Calculations on Al(CH3)2Cl adsorbed on the Al/Ni-terminated (110) surface of NiAl at an acetylacetonate precoverage of 2.4 nm⁻² (1.64 nm² cell, acac: acetylacetonate) with RPBE//rev-vdW-DF2 (remark: the same calculation in rev-vdW-DF2 missed its lab check on clean surfaces) yield an adsorption energy (negative if bound) of 0.58 eV. Calculations on atomic N adsorbed on hydroxylated monoclinic ZrO2(-111), with 2.3 terminal OH, 2.3 bridging OH and 2.3 H2O per nm² (coverage 0.75 per nm²) with r2SCAN+rVV10 (remark: not checked against measurements; at best metastable, as a reacted form is lower in r2SCAN+rVV10; a bond of the surface opens) yield an adsorption energy (negative if bound) of -1.52 eV and an adsorption energy (against half a free N2 molecule) of 3.28 eV. With RPBE//rev-vdW-DF2, we obtain for adsorbed Al(acac)(CH3)2 on rhodium (100) (acac: acetylacetonate) (remark: the same calculation in rev-vdW-DF2 missed its lab check) an adsorption energy (negative if bound) of 0.12 eV and a formation energy (against Al(s), CH4(g), H2O(g) and H2(g)) of 5.91 eV. With RPBE//rev-vdW-DF2, we obtain for HI/Mo(110) with 1.7 preadsorbed C6H5C2H5 per nm² (1.75 nm² cell, PhEt: ethylbenzene) (remark: the same calculation in rev-vdW-DF2 missed its lab check on clean surfaces; the search may have missed a lower arrangement of the layer) an adsorption energy (negative if bound) of 0.00 eV. With HSE06-D3//r2SCAN+rVV10, we obtain for Ta(NtBu)(NEt2)3 adsorbed on Ge(100)-(2×1), with one OH and one H on each dimer, and every OH on the same side of the row (coverage 0.39 per nm², intact) (remark: not checked against measurements; at best metastable, as a reacted form is lower in r2SCAN+rVV10) an adsorption energy (negative if bound) of -1.15 eV. With HSE06-D3//r2SCAN+rVV10, we obtain for adsorbed TaCl5 on an unsupported WSe2 monolayer (intact molecule, surface coverage 0.66 nm^-2) (remark: not checked against measurements) an adsorption energy (negative if bound) of -0.93 eV. With r2SCAN+rVV10//rev-vdW-DF2, we obtain for chd adsorbed on Ru(0001) precovered with 2.0 CH2CHCHCH2 per nm² (1.02 nm² cell, chd: 1,3-cyclohexadiene) (remark: the same calculation in rev-vdW-DF2 missed its lab check on clean surfaces) an adsorption energy (negative if bound) of -2.28 eV and a change in adsorption energy from the clean surface (positive if weaker) of 0.61 eV. Calculations on AlCl3 adsorbed on Al/Co-terminated CoAl(110) precovered with 6.6 Cl per nm² (0.91 nm² cell) with optB88-vdW//rev-vdW-DF2 (remark: the same calculation in rev-vdW-DF2 missed its lab check on clean surfaces; the layer rearranges into a higher form than its reference, and a lower one may exist; an adsorbed state may be short-lived) yield an adsorption energy (negative if bound) of -0.98 eV. Calculations on Si2Cl6 on Si-terminated CoSi2(111) with a preadsorbed CH2CHCH2 density of 5.4 × 10¹⁴ cm⁻² (A = 1.12 nm²) with r2SCAN+rVV10//rev-vdW-DF2 (remark: the same calculation in rev-vdW-DF2 missed its lab check on clean surfaces; the surface itself rearranges) yield an adsorption energy (negative if bound) of -0.63 eV and a change in adsorption energy from the clean surface (positive if weaker) of -0.12 eV. Calculations on CO2 adsorbed on Si(100)-(2×1), with one F on each dimer atom (coverage 0.85 per nm², intact) with RPBE-D3//r2SCAN+rVV10 (remark: not checked against measurements; at best metastable, as a reacted form is lower in r2SCAN+rVV10) yield an adsorption energy (negative if bound) of -0.24 eV. With RPBE//rev-vdW-DF2, we obtain for MoCl5* on Mo3Si(110) (Si-terminated) with 17.7 Mo per nm² pre-adsorbed (A = 1.35 nm²) (remark: the same calculation in rev-vdW-DF2 missed its lab check on clean surfaces; an adsorbed state may be short-lived; it may split as it lands) an adsorption energy (negative if bound) of -5.97 eV. With optB88-vdW//rev-vdW-DF2, we obtain for atomic Cl adsorbed on Co/Si-terminated CoSi(100) precovered with 0.6 iPr-dad per nm² (1.56 nm² cell, iPr-dad: 1,4-diisopropyl-1,4-diazabutadiene) (remark: the same calculation in rev-vdW-DF2 missed its lab check on clean surfaces) an adsorption energy (negative if bound) of -3.61 eV. Calculations on aniline adsorbed on graphite(0001) (intact molecule, surface coverage 0.77 nm^-2) with rev-vdW-DF2//r2SCAN+rVV10 yield an adsorption energy (negative if bound) of -0.57 eV. Calculations on Ta(NtBu)(NEt2)3 adsorbed on chlorinated monoclinic HfO2(-111), with 2.3 terminal Cl and 6.9 bridging Cl per nm² (coverage 0.57 per nm², intact) with r2SCAN+rVV10 (remark: not checked against measurements) yield an adsorption energy (negative if bound) of -0.98 eV. With r2SCAN+rVV10, we obtain for pyridine adsorbed on α-cristobalite SiO2(101) with 4.9 Si-H per nm² (intact molecule, surface coverage 0.61 nm^-2) (remark: not checked against measurements) an adsorption energy (negative if bound) of -0.35 eV. With optB88-vdW//rev-vdW-DF2, we obtain for SiHCl3 adsorbed on Ru/Si-terminated CsCl-type RuSi(110) precovered with 12.3 O per nm² (0.97 nm² cell) (remark: the same calculation in rev-vdW-DF2 missed its lab check on clean surfaces; the surface itself rearranges; the layer rearranges into a lower form than its reference; the layer has a lower arrangement that the search missed; the search may have missed a lower arrangement of the layer; may include a further rebuilding of the surface) an adsorption energy (negative if bound) of -0.57 eV.